Calculated properties

pristine Co(0001), Al atom (bonded to 3 Cl, and to Co of the surface) of intact adsorbed AlCl3, surface concentration Γ = 1.19 nm⁻²; r²SCAN+rVV10 (remark: at best metastable, as a reacted form is lower); Al-Cl bond distance 2.19 Å; length of the Al-Co bond to the substrate 2.28 Å; z − z(top heavy atom of the adsorbate-free surface) 2.1 Å